Calculated properties

## BOF in Pmn21, orbitals: B F O
r2SCAN+D4 results
O p contribution to the monolayer conduction band minimum: 1 %